Simulation summary

According to PBEsol ΔSCF on r2SCAN+rVV10 geometries, a surface W atom (bonded to H and 10 W; level with the adsorbate-free surface's top heavy atom; one of 2 alike) beside intact adsorbed Ti(NMe2)4 on bare W(110) slab (surface coverage 0.88 nm⁻²) (remark: its lab check passed, but had no case like this; at best metastable, as a reacted form is lower) has a core-level W 4f7/2 binding energy (from the Fermi level, calibrated to one measured line) of 31.14 eV and a core-level W 4f7/2 binding-energy shift (relative to the substrate's own line) of -0.25 eV.